When a Si atom (in C6H18N3Si; bonded to 3 N, and to 2 Pd of the surface) of reacted SiH(NMe2)3 (split into C6H18N3Si (on Pd) and H (on Pd)) on bare (111)-oriented palladium surface (surface concentration Γ = 0.95 nm⁻²) is calculated with r²SCAN+rVV10 (remark: other products may be lower), the shortest Si–N bond is 1.73 angstrom, the d$_{max}$(Si–N) is 1.82 angstrom, the shortest adsorbate–surface Si–Pd distance is 2.31 angstrom, the longest Si–Pd(surf) bond length is 2.61 angstrom and the vertical offset Δz from the highest non-H atom of the pre-adsorption surface is 2.1 angstrom. We ran HSE06 on an O vacancy with added 2 H near the interface of amorphous HfO2 on amorphous SiO2 (5.5 Å into the amorphous HfO2 from interface 1) (remark: one site in one model; this method missed its lab check) and found that its Fermi level above the amorphous HfO$_2$ VBM at which charge states +2 and 0 have equal formation energy is 3.68 eV. When a lone W adatom on stepped Ru(0001) at the B step (triangular microfacet) is calculated with PBEsol (remark: the same calculation in r2SCAN+rVV10 missed its lab check on metal adatoms; the adatom is metastable, as it's lower once it enters or rearranges the surface), the step-foot adsorption energy, E$_{ads}$ = E(slab+atom) − E(slab) − E(atom) is -8.264 eV. When interstitial H near the Ge(001)/HfO$_2$ interface (upper (001) Ge/HfO$_2$ face, interface 1, 3.9 Å into Ge, bonded to 1 Ge (charge +1) or 1 Ge (charge -1)) is calculated with HISS (remark: one site in one model; includes a wider rearrangement of the stack; not converged with the cell's size; its depth differs with its charge; the same calculation in HSE06 missed its lab check), the effective correlation energy U_eff at charge state 0 is -2.42 eV. When a defect pair of a calcium-for-hafnium substitution and a fluorine-for-oxygen substitution in monoclinic hafnium oxide (charge 0, spin 1/2, on the O site with 3 Hf at a mean 2.08 Å, about C1 symmetry, nucleus: O with 1 O at 2.13 Å and 4 Hf at 2.21 to 2.34 Å, 2.13 Å from the atom with the most spin) is calculated with HSE06 (remark: this charge is never the stable one), the a$_{iso}$(¹⁷O) is -69.9 MHz, the electron–nuclear dipolar coupling constant T for ¹⁷O (A∥ = A$_{iso}$ + 2T) is -58.1 MHz, the oxygen-17 quadrupole coupling constant (QCC) is -5.65 MHz, the EFG asymmetry parameter η is 0.04, the net unpaired spin inside the atomic Voronoi polyhedron is 0.354 electrons and the site-projected net spin of s character (PAW sphere) is 0.011 electrons. We ran r²SCAN with semicore states on a Zn atom (bonded to 4 O at 1.94 to 2.02 Å) in a-Ga-Zn-O (cation ratio Ga:Zn = 1:2) (pristine structure from quench run 4) (remark: such values missed their lab check; a learned potential made the glass; the sign means little, as η is near 1) and found that its ⁶⁷Zn NQCC (C_Q) is 15.9 MHz. When an O vacancy in amorphous In-W oxide (In:W = 14:1) is calculated with HSE06 (remark: a learned potential made the glass; probably too shallow; leaves out levels buried in the valence band; some of its traps are shallow in r2SCAN, and may ionise in a larger cell), the σ of the occupied KS defect level over sites, charge 0 is 0.40 eV. We ran LAK on r²SCAN geometries on an O atom (of a hydroxyl; neighbours Ga at 1.91 Å (which has 5 O), Ga at 1.91 Å (6 O); H at 0.971 Å; 0.97 Å from the defect) at interstitial H (charge +1; as a hydroxyl; nearest metals Ga at 2.3 Å, Ga at 2.4 Å, Ga at 2.7 Å, Ga at 2.9 Å and Ga at 3.1 Å) in a-Ga-Zn-O (cation ratio Ga:Zn = 5:1) (remark: such values missed their lab check; a learned potential made the glass; the sign means little, as η is near 1) and found that its NQCC C_Q for ¹⁷O is 6.84 MHz and its EFG asymmetry parameter η is 0.91. When the C interstitial near the SiO$_2$/4H-SiC(1$\bar{1}$00) interface (4H-SiC side of interface 2, 6.2 Å deep, C_1Si_2 in the +2 state, Si_4 in the -2 state) is calculated with TASK (remark: one site in one model; its depth differs with its charge; the same calculation in HSE06 missed its lab check), the effective correlation energy U_eff at charge state 0 is 0.70 eV. We ran r²SCAN ΔSCF on r²SCAN+rVV10 geometries on a Ti atom (in I3Ti; bonded to 3 I, and to O and 2 Ir of the surface) of reacted TiI4 (split into I3Ti (on Ir and O) and I (on Ir)) on Ir(111) with a quarter monolayer of O adsorbed at fcc hollows in a (2×2) pattern (surface concentration Γ = 0.98 nm⁻²) (remark: not checked against measurements; other products may be lower; less sure for a transition metal in a compound) and found that its core-level Ti 2p3/2 binding-energy shift (relative to Ti bonded to 4 I in gaseous titanium tetraiodide, after adding the adsorbate-free surface's work function) is -2.30 eV, its initial-state part of the Ti 2p3/2 shift (relative to Ti bonded to 4 I in gaseous titanium tetraiodide, after adding the adsorbate-free surface's work function) is -0.20 eV and its final-state (screening) part of the Ti 2p3/2 shift (relative to Ti bonded to 4 I in gaseous titanium tetraiodide, after adding the adsorbate-free surface's work function) is -2.10 eV. When the nearest metal to an H on metal at interstitial H (charge -1) in amorphous In-Ga oxide (In:Ga = 3:1) is calculated with LAK on r²SCAN geometries (remark: such values missed their lab check, which had only other elements; a learned potential made the glass; some sites may ionize in a larger cell; some sites aren't minima in HSE06; some sites include a lasting rearrangement of the glass; most sites probably have a lower form), the ¹¹⁵In NMR quadrupolar coupling magnitude abs(C_Q), averaged over 26 In sites is 240 MHz, the ¹¹⁵In C_Q magnitude (min. of 26 In sites) is 87 MHz, the upper end of the range of ¹¹⁵In C_Q magnitudes at 26 indium sites is 526 MHz, the 1σ scatter of absolute ¹¹⁵In C_Q values over 26 sites occupied by In is 92 MHz, the mean ¹¹⁵In abs(C_Q), 10 sites bonded to 4 O and 1 H is 298 MHz and the mean ¹¹⁵In abs(C_Q), 14 sites bonded to 5 O and 1 H is 202 MHz. We ran r2SCAN on Se_As substitutional defect in the As core of a pure-edge Lomer dislocation in cubic gallium arsenide (F$\bar{4}$3m) (Burgers vector 1/2⟨110⟩, line along ⟨110⟩, glide plane (001), core structure: 5/7 ring, one defect per 16.0 Å of line) (remark: the crystal between the cell's cores is strongly sheared) and found that its shortest interatomic distance to Se at the core in charge state +1 is 2.47 angstrom, its net atomic charge of Se at the dislocation core from Löwdin population analysis, charge state +1 is -0.04 e, its distance from the dislocation core center to the most stable site, q = +1 is 9.0 angstrom and its ΔV/V (Voronoi) of its most favorable site in the clean core (q = +1) is 2.0 %.